First-principles data

According to PBEsol on r2SCAN+rVV10 geometries, a self-supporting (100)-cut sheet of tetragonal anatase (I41/amd) TiO2 made up of 8 layers of cations (under -2% biaxial strain, clean surfaces) (remark: not checked against measurements; these methods wrongly put other TiO2 phases below rutile) has an energy relative to the bulk rutile (P42/mnm) phase without strain of 139.0 meV per cation and an energy of the equally strained crystal that it was cut from relative to the bulk rutile (P42/mnm) phase without strain of -36.3 meV per cation.